Computed values

Formula & Case & Method & Remark & d_Hf-N [angstrom] & Length of the shortest bond from hafnium to surface oxygen [angstrom] & Largest Hf(adsorbate)–O(surface) bond distance [angstrom] & Vertical position with respect to the top non-H surface atom prior to adsorption [angstrom] \\
\hline
amorphous HfO$_2$ bearing 6.7 OH groups per square nanometer & Hf atom (in C6H16HfN2; bonded to 2 N, and to 3 O of the surface) of the adsorbed product of the step O-H* + O-Hf(NEtMe)3* → (O)2Hf(NEtMe)2* + HNEtMe (earlier: Hf(NEtMe)4 binds at O-H and loses NEtMe as HNEtMe), coverage 0.84 × 10¹⁴ cm⁻² & r2SCAN+rVV10 & one small patch, and a learned potential made the glass; the product may have lower forms & 2.05 & 1.98 & 2.21 & -0.4 \\